Calculated properties

compound, space group, system, method, remark, conduction band minimum below the vacuum level [eV], experimental value
orthorhombic cadmium orthostannate, -, "(0 1 0) facet, 5.0 Å film", PBE+D3, -, 4.73, -
ScGaO₃, C2/m, "(0 0 1) facet, 5.9 Å film", LDA, -, 4.55, -
phenacite-type germanium(IV) nitride, -, "(0001) facet, 7.7 Å film", LDA, -, 5.11, -
zirconium oxide, Pca2₁, "(1 0 0) facet, 8.0 Å film", HSE06, "doubtful: the cells may differ in a second way, such as a distortion that only some of them made, so their differences needn't come from the stated change", 2.97, ZrO2 (phase not stated): electron affinity = 2.4 eV